First-principles data

aqueous conversion of [TiOF2(OH)2]²⁻ (distorted square pyramidal, singlet) to [TiF2(OH)4]²⁻ (octahedral, singlet), stoichiometry completed with H₂O(l) by LC-ωPBE-D3(BJ)/SMD//B3LYP-D4 with no outer waters (remark: not checked against measurements) => Gibbs energy change under standard-state conditions at 25 °C 28.0 kJ mol⁻¹
the second transition state in the aqueous cleavage of the Si-Si bond of SiH(OH)-Si on an edge of a ten-atom cage cut from silicon and capped with H, as on a (100) face (a cluster model of silicon) by HF, 3 further explicit waters, etchant at 1 mol/L, associative path; at this point: Si-Si breaks by B3LYP-D4/C-PCM => d(Si–Si) for the bond to the leaving group 3.613 Å, imaginary frequency magnitude 45 cm-1
a-Al$_{2}$O$_{3}$/a-SiO$_{2}$ stack, Si atom (bonded to 1 H at 1.47 Å and 3 O at 1.59 to 1.69 Å; bonded to the added H; 0.1 Å into the amorphous Al2O3 from the interface) at an O vacancy with added H (charge +1; 0.3 Å into the amorphous Al2O3 from the interface) in a stack by PBEsol ΔSCF on HSE06 geometries (remark: atoms' shifts narrowly missed their lab check; one small model of the interface; includes a wider rearrangement of the stack; the frozen core made Si's shifts 12% too large in test molecules; includes this model's interface dipole) => core-level shift (CLS) of Si 2p from its mean binding energy inside the pristine (defect-free) amorphous SiO$_{2}$ -0.22 eV, initial-state part of ΔE$_{B}$(Si 2p) w.r.t. the mean E$_{B}$ of interior sites in amorphous SiO$_{2}$ with the defect absent 0.04 eV, screening contribution to the Si 2p binding-energy shift with respect to the average inside the a-SiO$_{2}$ without the defect -0.26 eV
OH-terminated amorphous SiO$_{2}$ (4.1 OH nm⁻²), band of the bend of OH bonded to Si (mixed with the Si-O stretch of OH bonded to Si; the 3rd highest in wavenumber of 3 such; 2 modes per cell) at the reacting site after the step O-H* + SiMe3Cl → O-SiMe3* + HCl, lateral cell size 1.5 nm² by rev-vdW-DF2 (remark: not checked against measurements; one small patch, and a learned potential made the glass; the product may have lower forms) => IR intensity per cell with the field normal to the surface 7.0 km/mol
cubic Al (space group Fm$\bar{3}$m), pair of substitutional Cu and Ti atoms on the Al sublattice, cell with 108 lattice sites, actual separation 2.91 Å, nominal site separation 2.82 Å, 4 mutual host neighbours by DFT (r2SCAN) (remark: this method missed its lab check on indium's pairs in Cu and Ag; may not be converged with the k-mesh) => pair binding energy (positive when binding is favorable) -0.053 eV
aqueous [Fe(C3H4N2)(OH)(H2O)4]²⁺, octahedral, sextet, ligand bound by 1 ring N, protonated at ring N; ligand, in any protonation state: imidazole by B3LYP-D4/C-PCM with no outer waters => oxygen–hydrogen bond length for the most positive hydrogen 0.972 Å, ZPE 484.2 kJ mol⁻¹, CN of Fe 6
gas-phase ligand exchange between InF$_{3}$ and AlI$_{3}$ to form InF$_{2}$I and AlFI$_{2}$ by collision theory for hard spheres 5 Å across (remark: not checked against measurements; no saddle was found, and the real rate may be far lower; the pair may be trapped as a complex) => upper-bound log₁₀[k$_{∞}$(100 °C)/(cm³ molec⁻¹ s⁻¹)] -9.7, upper-bound log₁₀[k$_{∞}$(200 °C)/(cm³ molec⁻¹ s⁻¹)] -9.6, upper-bound log₁₀[k$_{∞}$(300 °C)/(cm³ molec⁻¹ s⁻¹)] -9.6, upper-bound log₁₀[k$_{∞}$(400 °C)/(cm³ molec⁻¹ s⁻¹)] -9.6
bixbyite Y$_{2}$O$_{3}$, $\mathrm{B_{Y}}$, at the 8a Wyckoff position, CN = 6 (O), d$_{avg}$ = 2.28 Å, growth conditions most favourable for incorporation, Δμ(B) = -5.54 eV, Δμ(Y) = -8.04 eV, zero = pure element by r²SCAN with HSE06 band edges (remark: not checked against measurements) => defect formation energy of the +3 charge state for E$_{F}$ at the valence band edge 0.70 eV, defect formation energy of the +2 charge state for E$_{F}$ at the valence band edge 1.58 eV, defect formation energy of the 0 charge state for E$_{F}$ at the valence band edge 3.06 eV, midgap formation energy 3.06 eV
monoclinic ordered Hf$_{0.5}$Zr$_{0.5}$O$_{2}$ (space group Pc), $\mathrm{Si_{i}}$, chemically ordered alloy, most stable configuration on the diffusion path by DFT (PBEsol) (remark: a rival form or path lies close; not checked against measurements) => relaxation volume in charge state +4 with the Fermi level at the valence band maximum 16.4 Å³, relaxation volume in charge state +4 with the Fermi level at the conduction band minimum 25.4 Å³
tetragonal SrTiO3 (space group I4/mcm), La on Sr's site, charge +1 by DFT (r2SCAN) (remark: such values missed their lab check) => initial-state chemical shift of the O 1s binding energy with respect to the defect-free host, averaged over 3 atoms located 2.6 Å from the center of the defect 0.05 eV, initial-state chemical shift of the O 1s binding energy with respect to the defect-free host, averaged over 4 atoms located 2.7 Å from the center of the defect 0.03 eV, initial-state chemical shift of the O 1s binding energy with respect to the defect-free host, averaged over 3 atoms located 2.8 Å from the center of the defect 0.02 eV, initial-state chemical shift of the O 1s binding energy with respect to the defect-free host, averaged over 2 atoms located 2.9 Å from the center of the defect 0.00 eV, O 1s binding energy shift relative to defect-free bulk in the initial-state approximation (single atom 4.8 Å from the defect centre) 0.05 eV
single Sn atom on freestanding GaS monolayer with one S vacancy in the top S layer, activated state for permeation through the membrane by r²SCAN+rVV10 => z (mid-plane of the sheet = 0) -0.09 Å, Bader charge on the Sn atom 0.48 e, Hirshfeld spin moment of Sn 0.00 Bohr magnetons, net spin magnetization 0 Bohr magnetons, d$_{min}$(Sn–Ga) 2.47 Å, d$_{min}$(Sn–S) 2.60 Å
NH-covered Si-terminated Mo$_{3}$Si(110), simulation cell of 1.35 nm² in the surface plane by optB88-vdW//rev-vdW-DF2 (remark: not checked against measurements; the surface itself rearranges) => average formation energy per adsorbed species at 11.8 per square nanometre, relative to NH$_{3}$ and H$_{2}$ in the gas phase -0.38 eV, average formation energy per adsorbed species at 13.3 per square nanometre, relative to NH$_{3}$ and H$_{2}$ in the gas phase -0.30 eV, average formation energy per adsorbed species at 14.0 per square nanometre, relative to NH$_{3}$ and H$_{2}$ in the gas phase -0.26 eV, average formation energy per adsorbed species at 14.8 per square nanometre, relative to NH$_{3}$ and H$_{2}$ in the gas phase -0.25 eV, average formation energy per adsorbed species at 15.5 per square nanometre, relative to NH$_{3}$ and H$_{2}$ in the gas phase -0.22 eV, average formation energy per adsorbed species at 16.3 per square nanometre, relative to NH$_{3}$ and H$_{2}$ in the gas phase -0.11 eV
rhombohedral ZnInGaO$_{4}$ (space group R3m), $\mathrm{Y_{In}}$, ordered host, 1×10²⁰ defects per cm³ in charge state 0 by HSE06 (partly with r²SCAN force constants) + T-matrix and Boltzmann transport (remark: the same calculation in r2SCAN missed its lab check; the real, disordered material conducts heat much less well) => mode-averaged phonon-defect scattering rate at ν = 0.5 THz 0.0023 ns⁻¹, mode-averaged phonon-defect scattering rate at ν = 1 THz 0.035 ns⁻¹, mode-averaged phonon-defect scattering rate at ν = 1.5 THz 0.17 ns⁻¹, mode-averaged phonon-defect scattering rate at ν = 2 THz 0.50 ns⁻¹, mode-averaged phonon-defect scattering rate at ν = 3 THz 15 ns⁻¹, mode-averaged phonon-defect scattering rate at ν = 4 THz 5.2 ns⁻¹
O vacancy with 2 added F atoms near the amorphous Al$_{2}$O$_{3}$/amorphous In$_{3}$GaZn$_{2}$O$_{8}$ interface, 5.2 Å from interface 1 on the amorphous Al$_{2}$O$_{3}$ side by DFT (r2SCAN) (remark: one site in one model; shallow levels aren't counted) => stable charge q between the valence and conduction band edges of a-In$_{3}$GaZn$_{2}$O$_{8}$ 0.00 e
polar orthorhombic (Pca2_1) ZrO$_{2}$, Y on 6.25% of cation sites, Ge on 3.12% of cation sites, compensating O vacancies on 1.56% of O sites, fully relaxed, single Zr$_{29}$Y$_{2}$GeO$_{63}$ SQS by DFT (LDA) (remark: not checked against measurements) => mean high-frequency relative permittivity 5.37
clean Ge(001)-(2×1) surface, ε$_{xx}$ = ε$_{yy}$ = −1.5%, reaction Si2H6(g) → Si2H5* + H* (dissociative adsorption) at the two atoms of one dimer (bare Ge and bare Ge), 2.48 nm² slab cell by RPBE//r²SCAN+rVV10 (remark: r2SCAN+rVV10 missed its lab check on barriers) => activation barrier relative to the adsorbed state 0.38 eV, saddle-point energy relative to the separated reactants 0.81 eV, barrier for the reverse reaction 1.49 eV, overall activation energy, largest rise from any state to a later one 0.81 eV